Simulation summary

[LDA] HfSi2C3 (100) (Imm2), 9.6 Å thick layer: ionization energy = 4.66 eV
[r2SCAN] LaPdAuSn2 (010) (P21/m), 6.9 Å thick layer: average nearest-neighbor distance = 2.783 angstrom, extent of the slab's atomic coordinates along the surface normal = 5.190 angstrom, min. internuclear distance = 2.596 angstrom
[r2SCAN] L21 TiPd2In: average DOS within approximately ±0.2 eV of the Fermi level = 0.803 states/eV per atom, Fermi-surface average of v_F = 3.200 10⁵ m/s
[GAM] RhTeS2 (11-20) (R-3m), 8.8 Å thick layer: average DOS within approximately ±0.2 eV of the Fermi level = 0.317 states/eV per atom
[r2SCAN+rVV10+SOC] Ta2Nb4CN5 (P-6m2), neutral Nb-on-Ta antisite, 48-atom cell: average DOS within approximately ±0.4 eV of the Fermi level = 0.280 states/eV per atom
[r2SCAN+D3(BJ)] Ca3RhIn3Ge2 (10-10) (P-62m), 6.3 Å thick layer: average DOS within approximately ±0.2 eV of the Fermi level = 0.749 states/eV per atom
[PET-OMat-S (machine-learned potential)] Mo5RuPtAl (Pmm2), neutral Pt on the Mo site (PtMo) (site 3 of 3), pure-element reservoirs, 32-atom supercell: E_f = 0.56 eV
[r2SCAN] Cu2In2Sb (010) (C2/m), 11.5 Å thick layer (remark: doubtful: it includes the strain energy of another functional's geometry): surface formation energy = 0.67 J/m²